Task: estimate the r2SCAN+rVV10 result for Cs2LiPuAt6 in Fm-3m.
Answer: magnetisation 0.13 T and spin polarisation at Fermi level 100 %